The 121Sb Mössbauer spectrum of K2NaInSb2 (Cmce) was studied in r2SCAN+rVV10, where its mean isomer shift δ with respect to InSb equals 0.46 mm/s.
The 121Sb Mössbauer spectrum of Ba3Ca2Sb4 (No. 12) was studied in r2SCAN+rVV10, where its mean isomer shift δ with respect to InSb equals 0.96 mm/s.
The 121Sb Mössbauer spectrum of C2H9B7Sb2 (No. 33) was studied in r2SCAN+rVV10, where its mean isomer shift δ with respect to InSb equals -2.76 mm/s.
Within r2SCAN, the 121Sb Mössbauer spectrum of FeV3Sb2(PO4)6 (No. 1) is found to have a mean isomer shift δ with respect to InSb of -8.58 mm/s.